First-principles data

According to r²SCAN, tetragonal gallium aluminum phosphide (GaAlP2) [P-4m2] ((001) plane strained biaxially by +1%) (remark: without LO-TO splitting) has an ω_max(Γ) of 435 cm^-1.
At the PET-MAD-S 1.6 (machine-learned potential) level, trigonal potassium silver hafnium fluoride (KAgHfF6) [P312] shows a lowest zone-center optical phonon frequency (negative if imaginary) of 29.67 cm^-1.